Calculated properties

Ca₃Pt₃Al₈ (space group C2/m) by r2SCAN → electrons per atom (filled shells, Pt 5d) 9.1, band centre from the Fermi level (filled shells, Pt 5d) -4.05 eV, electrons per atom (filled shells, Al 3p) 2.4, band centre from the Fermi level (filled shells, Al 3p) -3.31 eV
Ir₂ZnIn (space group Fm3̄m) by r2SCAN → states at Fermi level with spin-orbit coupling 0.27 per eV per atom
KNi₂Te₃ (space group P3̄m1) by r2SCAN+rVV10 → mean Bader charge (K) 0.79 e, mean Bader charge (Ni) 0.04 e, mean Bader charge (Te) -0.29 e
ZrCo₆Ga₆ (space group Immm) by r2SCAN → elastic constant (C11) 262 GPa, elastic constant (C12) 70.4 GPa, elastic constant (C13) 114 GPa, elastic constant (C22) 326 GPa, elastic constant (C23) 66.5 GPa, elastic constant (C33) 281 GPa
Ca2Mg(PO4)2·2H2O (space group P-1) by r2SCAN shifted to the HSE06 gap → refractive index at long wavelengths 1.63, electronic permittivity 2.67, refractive index at 589 nm 1.65, birefringence at long wavelengths 0.031, birefringence at 589 nm 0.032, Abbe number 81; vs experimental value: refractive index 1.657 (collinsite, single crystal, at 589 nm, greatest principal value, may contain some Fe)
Cu₆SnWSe₈ (space group F4̄3m) by r2SCAN → electron density of states mass 0.12 m_e, effective density of conduction states at 300 K 1e+18 per cm³, distance to the next conduction band 0.87 eV, hole mass 0.95 m_e, hole density of states mass 2.6 m_e, effective density of valence states at 300 K 1.1e+20 per cm³
Sr₃PtAg (space group Cmmm) by r2SCAN → computed band gap 0.0 eV
Sc₂Sn₃Bi (space group I4₁/amd) by r2SCAN → unscreened plasma energy of free electrons 4.05 eV, least unscreened plasma energy over polarisations 2.67 eV, lowest plasmon 14.41 eV, plasmonic quality −ε1/ε2 at 633 nm 0.26, sunlight absorbed by an opaque piece 35 %, daylight through a 10 nm film 22 %